DFT results

Formula; Case; Method; Result
gaseous CoCp(PF3); name: (cyclopentadienyl)(trifluorophosphine)cobalt; ωB97M-V//ωB97X-D3(BJ); "weight of Co-centered 3d orbitals in the relaxed anion's excess-electron orbital 73 %; weight of Co-centered 4s orbitals in the relaxed anion's excess-electron orbital 15 %; √⟨r²⟩ of the excess-electron orbital at the anion's equilibrium structure 1.3 Å"
gaseous CoCp(NCMe); name: (acetonitrile)(cyclopentadienyl)cobalt; ωB97M-V//ωB97X-D3(BJ); "weight of Co-centered 3d orbitals in the relaxed anion's excess-electron orbital 92 %; weight of C-centered 2p orbitals in the relaxed anion's excess-electron orbital 6 %; √⟨r²⟩ of the excess-electron orbital at the anion's equilibrium structure 1.0 Å"